DFT results

1. SrPdIn3Ga (Cm): PET-OMat-S (machine-learned potential) arithmetic mean of the Voigt and Reuss shear moduli 22.32 GPa, aggregate Young's modulus Y (VRH) 58.22 GPa, highest Γ-point phonon frequency of the simulation cell 180.6 cm⁻¹, SrPdIn4–SrPdGa4 mixing energy (Cmcm endmembers as reference) 5.457 meV/atom, Poisson's ratio from the Hill-averaged bulk and shear moduli 0.304, longitudinal wave velocity of the polycrystalline aggregate 3.379 km s⁻¹